- silicon-I, substitutional chromium (Cr_Si), charge -1, spin 3/2, about C3v symmetry, nucleus: Si with 4 Si at 2.36 Å, 3.84 Å from the atom with the most spin, mean of 6 alike: r2SCAN on HSE06 geometries net spin on the atom (in its Voronoi cell) -0.002 electrons